Simulation summary

Q: What does LDA on r²SCAN geometries give for slip on (001) with slip vector [010] in nickel germanide [Pnma] (between atomic planes 1.00 Å apart, axes b < a < c) (remark: not checked against measurements)?
A: The unstable stacking fault energy γ_usf with in-plane relaxation also allowed is 1239 mJ/m².

Q: What does HSE06 on r²SCAN geometries give for glide on (111) with slip vector 1/2[1-10] in silicon carbide [F-43m] (in the shuffle set, under 3% tensile strain along the plane's normal, counting the work against that constant stress) (remark: not checked against measurements)?
A: The γ_usf with in-plane atomic positions held fixed and relaxation along the plane normal is 4042 mJ/m².

Q: What does r²SCAN give for glide on (111) with slip vector 1/2[1-10] in boron arsenide [F-43m] (in the shuffle set, with 2×10²⁰ free electrons per cm³) (remark: not checked against measurements)?
A: The γ_usf with in-plane atomic positions held fixed and relaxation along the plane normal is 3015 mJ/m², the normalized displacement at the GSFE curve maximum, with atoms relaxed only normal to the fault plane is 0.5 and the theoretical shear strength from the maximum slope of the γ-surface slip path, with relaxation only perpendicular to the slip plane is 30.52 GPa.

Task: estimate the PBEsol on r²SCAN geometries result for slip by 1/6[11-2] on (111) in GaSb [F-43m] (in the glide set, under 3% tensile strain along the plane's normal, counting the work against that constant stress) (remark: not checked against measurements).
Answer: γ_usf with in-plane atomic positions held fixed and relaxation along the plane normal 929 mJ/m² and generalised stacking fault energy at complete slip, with relaxation restricted to the normal direction 45.4 mJ/m²

Q: What does LDA on r²SCAN geometries give for glide on (111) with slip vector 1/2[1-10] in indium phosphide [F-43m] (in the shuffle set, under 2% tensile biaxial strain in the plane) (remark: not checked against measurements)?
A: The γ_usf with in-plane atomic positions held fixed and relaxation along the plane normal is 984 mJ/m².

Task: estimate the r²SCAN result for glide on (111) with slip vector 1/2[1-10] in scandium trialuminide [Pm-3m] (between atomic planes 2.38 Å apart, under 2% compressive biaxial strain in the plane) (remark: not checked against measurements).
Answer: unstable stacking fault energy γ_usf with in-plane relaxation also allowed 751 mJ/m² and fractional slip displacement at the energy maximum, with lateral as well as normal relaxation 0.76

Q: What does LDA on r²SCAN geometries give for glide on (0001) with slip vector 1/3[1-100] in hafnium [P6₃/mmc] (under 2% tensile biaxial strain in the plane) (remark: not checked against measurements)?
A: The γ_usf with in-plane atomic positions held fixed and relaxation along the plane normal is 451 mJ/m² and the generalised stacking fault energy at complete slip, with relaxation restricted to the normal direction is 358 mJ/m².

Task: estimate the HSE06 on r²SCAN geometries result for glide on (110) with slip vector 1/2[1-10] in boron phosphide [F-43m] (remark: not checked against measurements).
Answer: γ_usf with in-plane atomic positions held fixed and relaxation along the plane normal 5168 mJ/m²

Task: estimate the r²SCAN result for slip on (001) with slip vector [100] in titanium dioxide [P4₂/mnm] (between atomic planes 1.48 Å apart) (remark: not checked against measurements; the crystal is soft or unstable, so it depends on the cell's height; the crystal came apart on this path, so it's no barrier to slip).
Answer: γ_usf with in-plane atomic positions held fixed and relaxation along the plane normal 3381 mJ/m², normalized displacement at the GSFE curve maximum, with atoms relaxed only normal to the fault plane 0.5 and theoretical shear strength from the maximum slope of the γ-surface slip path, with relaxation only perpendicular to the slip plane 24.41 GPa

Q: What does RPBE on r²SCAN geometries give for glide on (111) with slip vector 1/6[11-2] in silver [Fm-3m] (beside an intrinsic fault, as in twinning) (remark: not checked against measurements)?
A: The γ_us (normal relaxation only, referenced to perfect crystal) is 90.0 mJ/m² and the γ at the end point of the slip curve, zero at the perfect crystal, atoms relaxed only perpendicular to the slip plane is 14.7 mJ/m².

Task: estimate the r²SCAN result for slip by [010] on (001) in TiGe2 [Fddd] (between atomic planes 2.19 Å apart, axes b < a < c) (remark: not checked against measurements).
Answer: γ_usf with in-plane atomic positions held fixed and relaxation along the plane normal 1602 mJ/m², normalized displacement at the GSFE curve maximum, with atoms relaxed only normal to the fault plane 0.28 and theoretical shear strength from the maximum slope of the γ-surface slip path, with relaxation only perpendicular to the slip plane 17.05 GPa

Task: estimate the HSE06 on r²SCAN geometries result for slip by 1/2[1-10] on (111) in GaP [F-43m] (in the shuffle set, under 2% compressive biaxial strain in the plane) (remark: not checked against measurements).
Answer: γ_usf with in-plane atomic positions held fixed and relaxation along the plane normal 1532 mJ/m²